Simulation summary

According to HSE06-D3(BJ)//r2SCAN+rVV10, the reaction Ge-O-H* + ZnEt2 → Ge-O-ZnEt* + C2H6 (next cycle's ligand exchange; following O-H* + GeCl4 → O-GeCl3* + HCl and then O-GeCl3* + H2O → O-GeCl2(OH)* + HCl and then O-GeCl2(OH)* + H2O → O-GeCl(OH)2* + HCl and then O-GeCl(OH)2* + H2O → O-Ge(OH)3* + HCl; the grafted Ge is bonded to one O of the surface) on hydroxylated α-cristobalite SiO2(101) (single silanols, 4.9 OH/nm²) (1.63 nm² supercell) (remark: r2SCAN+rVV10 missed its lab check on barriers; other bonds change too) has a backward activation energy from the adsorbed product complex of 1.92 eV.